DFT-r2SCAN gives NbAl5 in Cm a λ_e-ph of 0.376 and a 300 K electron mean free path of 10.94 nm.
DFT-PBEsol predicts that cubic Rh3Zn intermetallic in Pm-3m has a λ_e-ph of 0.644 and a 300 K electron mean free path of 4.015 nm.
DFT-PBEsol gives orthorhombic tantalum niobium germanide TaNbGe in Fmmm a λ_e-ph of 0.617 and a 300 K electron mean free path of 3.258 nm.
DFT-r2SCAN predicts that AgAl6 in C2/m has a λ_e-ph of 0.457 and a 300 K electron mean free path of 14.05 nm.
DFT-r2SCAN gives cubic CaInLaGa intermetallic in F-43m a λ_e-ph of 0.721 and a 300 K electron mean free path of 3.814 nm.
DFT-r2SCAN gives orthorhombic CoAsTe in Pmn21 (remark: doubtful) a λ_e-ph of 0.077 and a 300 K electron mean free path of 23.30 nm.
DFT-r2SCAN predicts that orthorhombic MgZr3Zn2NiAl2 in Amm2 (remark: doubtful) has a λ_e-ph of 0.364 and a 300 K electron mean free path of 4.480 nm.
DFT-r2SCAN gives orthorhombic NiGe in Pnma (+3% uniaxial strain along [010], other dimensions held) a λ_e-ph of 0.230 and a 300 K electron mean free path of 12.08 nm.
DFT-r2SCAN gives orthorhombic Ta2Mo intermetallic in Fmmm a λ_e-ph of 0.556 and a 300 K electron mean free path of 6.889 nm.
DFT-PBEsol predicts that MgCuZn in Imma has a λ_e-ph of 0.197 and a 300 K electron mean free path of 25.61 nm.
DFT-PBEsol gives orthorhombic RuRh intermetallic in Pmma a λ_e-ph of 0.486 and a 300 K electron mean free path of 5.880 nm.
DFT-PBEsol gives orthorhombic SrZn intermetallic in Cmcm a λ_e-ph of 0.535 and a 300 K electron mean free path of 4.944 nm.
DFT-r2SCAN gives SrLaSi2 in Pmc21 a λ_e-ph of 0.628 and a 300 K electron mean free path of 2.011 nm.
DFT-PBEsol predicts that orthorhombic barium lithium aluminum sulfide BaLi2AlS4 in I222 (using the BaAg2AlS4 cell parameters) (remark: doubtful) has a λ_e-ph of 0.969 and a 300 K electron mean free path of 1.578 nm.
DFT-PBEsol predicts that cubic Mg2AuAg intermetallic in Fm-3m (relaxed from Fm-3m) has a λ_e-ph of 0.269 and a 300 K electron mean free path of 21.88 nm.
DFT-PBEsol predicts that SrIr2B2 in Fddd has a λ_e-ph of 0.201 and a 300 K electron mean free path of 11.39 nm.
DFT-r2SCAN gives Zr4CN3 in Amm2 a λ_e-ph of 1.321 and a 300 K electron mean free path of 1.546 nm.
DFT-r2SCAN predicts that orthorhombic BaAlAuGa2 intermetallic in Imm2 has a λ_e-ph of 0.515 and a 300 K electron mean free path of 7.049 nm.
DFT-r2SCAN gives orthorhombic Lu4CS2 in Cmmm a λ_e-ph of 0.291 and a 300 K electron mean free path of 7.972 nm.
DFT-r2SCAN gives orthorhombic NbMoRuPt intermetallic in Pmmm a λ_e-ph of 0.571 and a 300 K electron mean free path of 6.699 nm.
DFT-r2SCAN predicts that orthorhombic Ta2NbAl9 intermetallic in Fmmm (remark: doubtful) has a λ_e-ph of 0.107 and a 300 K electron mean free path of 37.24 nm.
DFT-PBEsol predicts that cubic Ti3In intermetallic in Pm-3n has a λ_e-ph of 0.586 and a 300 K electron mean free path of 2.185 nm.
DFT-r2SCAN predicts that cubic V6RhCo intermetallic in Pm-3 has a λ_e-ph of 0.262 and a 300 K electron mean free path of 6.146 nm.
DFT-r2SCAN gives infinite-layer SrCuO2 in P4/mmm (+3.6% uniaxial strain along [110], other dimensions held) a λ_e-ph of 0.192 and a 300 K electron mean free path of 13.31 nm.